{"compound": "Fe2CoGe", "space_group": "F-43m", "method": "HSE06", "theoretical band gap [eV]": 0.00}
{"compound": "YWN3", "space_group": "Ama2", "method": "HSE06", "theoretical band gap [eV]": 2.51}
{"compound": "Zn3S2Te", "space_group": "P63mc", "system": "(10-10) surface, 10.3 Å thick film", "method": "HSE06", "theoretical band gap [eV]": 1.28}
{"compound": "Cd2SnSiP4", "space_group": "I-4", "system": "(100) surface, 8.6 Å film", "method": "MS1", "theoretical band gap [eV]": 1.17}
{"compound": "In4GaPAs4", "space_group": "Cm", "system": "(010) surface, 6.3 Å thick film", "method": "HISS", "theoretical band gap [eV]": 1.19}
{"compound": "Ag2Cu2TeO6", "space_group": "C2/m", "method": "r2SCAN", "remark": "not the ground state", "theoretical band gap [eV]": 0.53}
{"compound": "In4GaAsSb4", "space_group": "R3m", "method": "PBEsol", "theoretical band gap [eV]": 0.00}
{"compound": "ZnInAsSe", "space_group": "R3m", "system": "(11-20) surface, 16.7 Å thick film", "method": "HISS", "theoretical band gap [eV]": 1.85}
{"compound": "PdSn", "system": "(110) slab, thickness ~10 Å, Pb replacing the outermost Sn atoms", "method": "rev-vdW-DF2", "theoretical band gap [eV]": 0.00}
{"compound": "AlGaNb2O8", "space_group": "Cm", "method": "HSE06", "theoretical band gap [eV]": 5.14}
{"compound": "AlPSiS", "space_group": "P3m1", "system": "nanosheet, 3 monolayers", "method": "LDA", "theoretical band gap [eV]": 0.31}
{"compound": "Ca6GaAl", "space_group": "I4/mmm", "system": "(100) surface, 13.1 Å thick film", "method": "vdW-DF3-opt1", "theoretical band gap [eV]": 0.00}
{"compound": "Na2CdSnSe4", "space_group": "I-42m", "method": "LDA", "theoretical band gap [eV]": 1.18}
{"compound": "VCr3Ru4", "space_group": "Im-3m", "method": "PBEsol+DMFT", "theoretical band gap [eV]": 0.00}
{"compound": "Ti2Nb2CN3", "space_group": "P4/mmm", "system": "(110) surface, 4.3 Å thick film", "method": "HISS", "theoretical band gap [eV]": 0.00}
{"compound": "CuAgSnS2Se", "space_group": "P21", "method": "PBE0", "theoretical band gap [eV]": 1.38}